With RPBE//rev-vdW-DF2, we obtain for NH2 adsorbed on Mo(110) precovered with 10.7 O per nm² (1.12 nm² cell) (remark: the same calculation in rev-vdW-DF2 missed its lab check on clean surfaces; the layer has a lower arrangement that the search missed) a formation energy relative to NH₃(g) and H₂(g) of -0.57 eV and an adsorption energy difference from the bare surface (positive if weaker) of 0.17 eV.
With RPBE + defect scattering theory, we obtain for an Al substitutional on Si (Al_Si) in moly disilicide (space group #139) (remark: not checked against measurements; only the initial slope, as a whole at.% may add far less; may not be converged with the cell's size) a direction-averaged residual resistivity per atomic percent in the dilute limit of 11.4 μΩ cm per at.%.
With transition-state theory on CCSD(T)//ωB97M-V, we obtain for the gas-phase reaction SiH3Cl → SiH2 + HCl (remark: not checked against measurements; the saddle lies below the separated products) a log10 of the high-pressure-limit unimolecular rate constant k∞ in s⁻¹ at 200 °C of -19.9, a log10 of the high-pressure-limit unimolecular rate constant k∞ in s⁻¹ at 300 °C of -13.9 and a log10 of the high-pressure-limit unimolecular rate constant k∞ in s⁻¹ at 400 °C of -9.7.
Calculations on an O atom (bonded to 2 Ga and 1 Zn at 1.84 to 2.03 Å) in amorphous InGaZnO₄ (non-defective cell, melt-quench realization 8) with HSE06 on r2SCAN geometries (remark: such values missed their lab check; a learned potential made the glass) yield a nuclear quadrupole coupling constant C_Q of ¹⁷O of -3.56 MHz.
With ωB97X-D3(BJ), we obtain for the gas-phase ligand-exchange reaction Co(CH₂CHCH₂)(CO)₃ + Zn(C₂H₅)₂ → Co(C₂H₅)(CO)₃ + Zn(CH₂CHCH₂)(C₂H₅) an entropy of activation at 298 K with respect to the free reactants (singlet channel, 1 bar standard state) of -196.2 J/(mol K) and a ZPE(TS) − ΣZPE(isolated reactants) for the singlet path of 3.9 kJ/mol.
Calculations on the reaction of water with Ge(GeH₃)(OH)₂-H (a cluster model for germanium) that breaks the Ge-H bond in aqueous solution (associative mechanism, in pure water, 3 extra water molecules treated explicitly) with PBE0-D3(BJ)/SMD//B3LYP-D4 (remark: this method missed its lab check; in ωB97M-V/SMD it lies below a neighboring minimum, so is no barrier from that side) yield a ΔG‡(TS1) relative to separated reactants (Ge–O formation + 2 H transfers, 25 °C) of 84.5 kJ/mol.
With r2SCAN+rVV10, we obtain for Cr(CO)6 adsorbed on bare α-Al2O3(0001) (coverage 0.73 per nm², intact) (remark: not checked against measurements) an adsorption energy (negative if bound) of -1.30 eV.
With rev-vdW-DF2//r2SCAN+rVV10, we obtain for tetrakis(tert-butoxo)hafnium adsorbed on a full inhibitor layer of butanethiol (bound by BuSH → C4H9* + S* + ½ H2; 2.7 per nm²) on bare tungsten(110) (slab cell with a surface area of 1.48 nm²) (remark: not checked against measurements; the inhibitors move aside, over an unknown barrier) an adsorption energy for molecular (undissociated) adsorption, negative if favourable of -0.80 eV.
With r2SCAN+rVV10//rev-vdW-DF2, we obtain for hafnium monosilicide (111) (space group #62) (outer planes as cut: Hf/Si/Si/Hf at depths of 0.0/0.7/1.0/1.7 Å, axes: 6.9 × 3.8 × 5.2 Å) (remark: not checked against measurements) an electron work function of 3.4 eV.
With rev-vdW-DF2 on r2SCAN+rVV10 geometries, we obtain for the reaction Si-O + H2 → Si-H + H-O of one molecule with one Si-O bond in organosilicate glass (SiCOH) with CH3/Si = 1/3 (Si₃₀C₁₀O₅₅H₃₀ model) (single reaction site picked for a low TS: breaking bond 1.62 Å, first shell of attacked Si 4 O, first shell of leaving O 2 Si, angle at leaving atom 122°) (remark: not checked against measurements; the glass is a bond-switching model) an encounter complex energy relative to the infinitely separated molecule and glass of -0.11 eV.
With r2SCAN meta-GGA, we obtain for a Zn atom (bonded to 4 O; 3.64 Å from the defect) at interstitial H (charge +1; as a hydroxyl; nearest metals Zn at 2.3 Å, In at 2.6 Å, In at 2.8 Å, Ga at 2.8 Å and Zn at 3.3 Å) in non-crystalline In–Ga–Zn oxide with [In]:[Ga]:[Zn] = 1:1:2 (remark: such values missed their lab check; a learned potential made the glass; the sign means little, as η is near 1) a zinc-67 quadrupolar coupling C_Q of -22.7 MHz and a ηQ of 0.92.
With transition-state theory on optB88-vdW//r2SCAN+rVV10, we obtain for tricarbonyl(cycloheptatriene)molybdenum adsorbed on a full inhibitor layer of acetic acid (bound by AcOH → C2H3O2* + ½ H2; 5.6 per nm²), less one molecule per cell, on pristine TiN(100) (slab cell with a surface area of 1.78 nm²) (remark: not checked against measurements; with estimated vibrations) an Arrhenius activation energy Ea,des for desorption of the intact molecule, T = 250 °C of 1.27 eV, a log10 of the molecular desorption rate constant in s⁻¹ at 150 °C of 5.0, a log10 of the molecular desorption rate constant in s⁻¹ at 250 °C of 7.9 and a log10 of the molecular desorption rate constant in s⁻¹ at 350 °C of 9.9.